Computed values

* CrSO6 (P4/mmm, #123): HSE06 hybrid DFT largest spin moment on one atom 1.581 μB
* CoPt2Pd (P4/mmm, #123), spiral order, spins rotating in 90° steps: GGA-PBEsol largest spin moment on one atom 1.791 μB, density of states within about 0.4 eV of the Fermi level 1.423 states/eV per atom
* MnPt3O8 (R-3m, #166): ωB97X largest spin moment on one atom 3.069 μB, median energy of the optical transitions 12.83 eV
* MnTcF6 (Fm-3m, #225), ferromagnetic (001) sheets with alternating magnetization: WC largest spin moment on one atom 4.499 μB
* ScCr2AlO6 (R3, #146), uniaxial [0001] strain of +1.6%: PBEsol+U largest spin moment on one atom 2.933 μB
* CoSnF6 (I4/m, #87), spin-polarized, FM: HSE06 hybrid DFT largest spin moment on one atom 2.784 μB
* Ca2Co6As5 (I4/mmm, #139): GGA-PBE largest spin moment on one atom 0.510 μB
* Li2MnSiSe4 (I-42m, #121): AK13 largest spin moment on one atom 4.452 μB
* KLaRu2O6 (C2/m, #12): optB88-vdW largest spin moment on one atom 1.263 μB
* MgMnMo2O8 (P2, #3), -0.5% (010) biaxial strain: mBJ largest spin moment on one atom 4.436 μB
* GdSF (P4/nmm, #129): TASK largest spin moment on one atom 6.769 μB
* KNiGaF6 (P312, #149): SCAN0 largest spin moment on one atom 1.824 μB, median energy of the optical transitions 21.33 eV
* Mn2CrTe6 (C2/m, #12), fixed V2CrTe6 cell: HSE06 hybrid DFT largest spin moment on one atom 3.893 μB
* C18H19I2FeN6O3S2 (Cc, #9): r2SCAN+rVV10 (remark: doubtful: the run may have ended in a false, metastable or unconverged electronic or spin state) largest spin moment on one atom 3.833 μB
* Sn2NiF6 (P-3), spins alternating (0001) planes: B3LYP largest spin moment on one atom 1.770 μB
* PbBi3Fe3TiO12 (R3, #146): GGA-PBEsol largest spin moment on one atom 3.624 μB